DFT results

1. the reaction Ru(CH2CHCHCH2)(PhEt)* → Ru(CH2CHCHCH)(PhEt)* + H* on Ru(0001) precovered with 7.5 CO per nm², 1.59 nm² cell, PhEt: ethylbenzene: optB88-vdW//rev-vdW-DF2 (remark: the same calculation in rev-vdW-DF2 missed its lab check on clean surfaces' barriers) E$_a$,app (from the gas-phase reactant) -1.35 eV
2. bond scission in HCOOH* to give HCO* and OH* on Rh(211) with a pre-existing CH$_2$CHCH$_2$ adlayer of density 2.8 nm⁻², supercell area of 1.07 nm²: RPBE//rev-vdW-DF2 (remark: the layer rearranges into a higher form than its reference, and a lower one may exist; any barrier to entering the layer is left out) E$_a$,app (from the gas-phase reactant) 1.16 eV
3. surface reaction TaF$_5$* → TaF$_4$* + F* on aluminum-terminated Al$_3$Ta(110) precovered with 7.2 CH$_3$/nm², supercell area of 1.4 nm²: r²SCAN+rVV10//rev-vdW-DF2 (remark: the same calculation in rev-vdW-DF2 missed its lab check on clean surfaces' barriers; the layer has a lower arrangement that the search missed; the saddle has no imaginary mode on a rigid slab; the layer rearranges into a lower form than its reference; any barrier to entering the layer is left out) E$_a$,app (from the gas-phase reactant) -1.01 eV
4. dissociation of SiH$_2$I$_2$* into SiHI$_2$* and H* on the Si-terminated C54 TiSi$_2$(111) surface precovered with 15.4 F atoms/nm², supercell area of 1.36 nm²: r²SCAN+rVV10//rev-vdW-DF2 (remark: the same calculation in rev-vdW-DF2 missed its lab check on clean surfaces' barriers; the layer has a lower arrangement that the search missed; the surface itself rearranges; counts from the reactant's rearranged layer; the top may be too high, as its layer is in a higher form than the reactant's; may include a further rebuilding of the surface) E$_a$,app (from the gas-phase reactant) 0.81 eV
5. the reaction CH3CH(CH3)OH* → CH3CH(CH3)O* + H* on Ir(111) precovered with 7.8 CO per nm², 1.03 nm² cell: RPBE//rev-vdW-DF2 (remark: the layer rearranges into a higher form than its reference, and a lower one may exist; any barrier to entering the layer is left out) E$_a$,app (from the gas-phase reactant) 1.98 eV
6. reaction Si2Cl6* → SiCl2SiCl3* + Cl* on Si-terminated PtSi(011) (axes b < a < c) precovered with 3.8 PF3 per nm², supercell area of 1.58 nm²: RPBE//rev-vdW-DF2 (remark: the layer has a lower arrangement that the search missed; the surface itself rearranges; DFT didn't follow the whole path) E$_a$,app (from the gas-phase reactant) 3.10 eV
7. formation of Al(CH$_3$)$_2$* and H* from AlH(CH$_3$)$_2$* on the Al/Ir-terminated IrAl(110) slab with CH$_3$ preadsorbed at a surface density of 7.8 nm⁻², supercell area of 1.02 nm²: optB88-vdW//rev-vdW-DF2 (remark: the same calculation in rev-vdW-DF2 missed its lab check on clean surfaces' barriers; the surface itself rearranges; the layer rearranges into a higher form than its reference, and a lower one may exist; any barrier to entering the layer is left out) E$_a$,app (from the gas-phase reactant) 0.47 eV
8. decomposition of CH$_3$CH$_2$OH* to CH$_3$CH$_2$O* + H* on the (110) surface of molybdenum precovered with ethylbenzene at 1.7 molecules per square nanometer, 1.75 nm² cell, PhEt: ethylbenzene: RPBE//rev-vdW-DF2 (remark: the search may have missed a lower arrangement of the layer; any barrier to entering the layer is left out) E$_a$,app (from the gas-phase reactant) 0.49 eV
9. reaction Ni(iPr-dad)2* → Ni(CH3CH(CH3)NCHCHNC(CH3)CH3)(iPr-dad)* + H* on Ni/Si-terminated NiSi(111) precovered with 3.9 I per nm², 1.54 nm² cell, iPr-dad: 1,4-diisopropyl-1,4-diazabutadiene: optB88-vdW//rev-vdW-DF2 (remark: the same calculation in rev-vdW-DF2 missed its lab check on clean surfaces' barriers; any barrier to entering the layer is left out) E$_a$,app (from the gas-phase reactant) -0.92 eV
10. reaction Si2H6* → 2 SiH3* on Si-terminated IrSi(011) (axes b < a < c) precovered with 2.5 CH2CHCH2 per nm², supercell area of 1.57 nm²: RPBE//rev-vdW-DF2 (remark: the path may rise further; any barrier to entering the layer is left out; only an estimate, as no saddle converged) E$_a$,app (from the gas-phase reactant) 1.35 eV
11. SiH$_2$(CH$_3$)$_2$* dissociation into SiH$_2$CH$_3$* and CH$_3$* on Pt(111): r²SCAN+rVV10//rev-vdW-DF2 (remark: the same calculation in rev-vdW-DF2 missed its lab check; the path may rise further; it probably has a faster way to split; only an estimate, as no saddle converged; a reactant or product has no intact minimum; further bonds break past the saddle) E$_a$,app (from the gas-phase reactant) -0.36 eV
12. reaction SiH3CH3* → CH3* + SiH3* on Si-terminated MnP-type RhSi(011) (axes b < a < c) precovered with 8.8 CH3 per nm², supercell area of 1.58 nm²: r²SCAN+rVV10//rev-vdW-DF2 (remark: the same calculation in rev-vdW-DF2 missed its lab check on clean surfaces' barriers; the layer has a lower arrangement that the search missed; counts from the reactant's rearranged layer; the top may be too high, as its layer is in a higher form than the reactant's; the search may have missed a lower arrangement of the layer; only an estimate, as no saddle converged) E$_a$,app (from the gas-phase reactant) 3.29 eV
13. the reaction SiH3Cl* → SiH2Cl* + H* on Ni-terminated δ-Ni2Si(100) (axes b < a < c) precovered with 2.9 PF3 per nm², 1.05 nm² cell: r²SCAN+rVV10//rev-vdW-DF2 (remark: the same calculation in rev-vdW-DF2 missed its lab check on clean surfaces' barriers) E$_a$,app (from the gas-phase reactant) -1.83 eV, change in transition-state energy from the clean surface, with both energies relative to the gas 0.25 eV
14. WOF$_4$(ads) → WOF$_3$(ads) + F(ads) on tetragonal WSi$_2$(112) (Si termination, Si precoverage 14.5 nm⁻²), supercell area of 1.24 nm²: RPBE//rev-vdW-DF2 (remark: the search may have missed a lower arrangement of the layer) E$_a$,app (from the gas-phase reactant) 0.48 eV
15. dissociation of adsorbed HCl into adsorbed Cl and H on Al-terminated RuAl(100) precovered with 5.6 Cl per nm², supercell area of 1.07 nm²: RPBE//rev-vdW-DF2 (remark: the search may have missed a lower arrangement of the layer; any barrier to entering the layer is left out) E$_a$,app (from the gas-phase reactant) 0.16 eV
16. SiH$_2$Cl$_2$* → SiH$_2$Cl* + Cl* step on CsCl-type RuSi(110) with Ru/Si termination and 16.5 Ru atoms nm⁻² of precoverage, supercell area of 0.97 nm²: RPBE//rev-vdW-DF2 (remark: the surface itself rearranges; the program warned about an electronic state; a lower path, on which other bonds change too, may exist; the path may rise further; only an estimate, as no saddle converged; the top lies below the separated reactants or products) E$_a$,app (from the gas-phase reactant) 0.15 eV
17. SiCl$_4$* → SiCl$_3$* + Cl* on Si-terminated NbSi$_2$(10$\bar{1}$2) with 13.7 Si/nm² preadsorbed, supercell area of 1.53 nm²: RPBE//rev-vdW-DF2 (remark: the layer has a lower arrangement that the search missed) E$_a$,app (from the gas-phase reactant) 0.84 eV
18. the reaction Cu(hfac)(vtms)* → Cu(CF3C(O)CC(CF3)O)(vtms)* + H* on Al-terminated θ-CuAl2(001) precovered with 13.7 H per nm², 1.83 nm² cell, hfac: hexafluoroacetylacetonate, vtms: vinyltrimethylsilane, SiC5H12: rev-vdW-DF2 (remark: this method missed its lab check on clean surfaces' barriers; the barrier may be far too high, as the path may not begin at the reactant's lowest pose; the surface itself rearranges; the layer rearranges into a higher form than its reference, and a lower one may exist; may include a further rebuilding of the surface) E$_a$,app (from the gas-phase reactant) 0.46 eV
19. reaction Co(acac)2* → Co(acac)* + acac* on Si-terminated CoSi2(111) precovered with 16.1 Si per nm², 1.49 nm² cell, acac: acetylacetonate: RPBE//rev-vdW-DF2 (remark: the barrier may be too high, as the path starts above the reactants' lowest state; the program warned about an electronic state) E$_a$,app (from the gas-phase reactant) 1.02 eV, change in transition-state energy from the clean surface, with both energies relative to the gas -0.01 eV
20. reaction TiCpCl3* → TiCl3* + (Cp)* on Al-terminated Al3Ti(110) precovered with 2.9 CH3CH(CH2)CH3 per nm², supercell area of 1.4 nm²: optB88-vdW//rev-vdW-DF2 (remark: the same calculation in rev-vdW-DF2 missed its lab check on clean surfaces' barriers; the barrier may be too high, as the path starts above the reactants' lowest state; the layer rearranges into a higher form than its reference, and a lower one may exist; the search may have missed a lower arrangement of the layer) E$_a$,app (from the gas-phase reactant) 0.66 eV
21. HCl* → Cl* + H* on RhAl(110) (Al/Rh-terminated) with 6.9 Cl/nm² preadsorbed, supercell area of 1.01 nm²: rev-vdW-DF2 (remark: this method missed its lab check on clean surfaces' barriers; any barrier to entering the layer is left out) E$_a$,app (from the gas-phase reactant) -0.05 eV
22. elementary step MoI$_4$* → MoI$_3$* + I* on tetragonal MoSi$_2$(112) (Si termination) with N(CH$_3$)$_2$ pre-adsorbed at 4.0 per nm², supercell area of 1.24 nm²: r²SCAN+rVV10//rev-vdW-DF2 (remark: the same calculation in rev-vdW-DF2 missed its lab check on clean surfaces' barriers; the saddle has no imaginary mode on a rigid slab; the layer rearranges into a higher form than its reference, and a lower one may exist) E$_a$,app (from the gas-phase reactant) -0.17 eV
23. reaction Al(CH3)2Cl* → Al(CH3)Cl* + CH3* on Al/Sc-terminated Al3Sc(111) precovered with 2.5 (MeCp) per nm², supercell area of 2.03 nm²: optB88-vdW//rev-vdW-DF2 (remark: the same calculation in rev-vdW-DF2 missed its lab check on clean surfaces' barriers; the surface itself rearranges; the layer rearranges into a higher form than its reference, and a lower one may exist; may include a further rebuilding of the surface; any barrier to entering the layer is left out) E$_a$,app (from the gas-phase reactant) -0.39 eV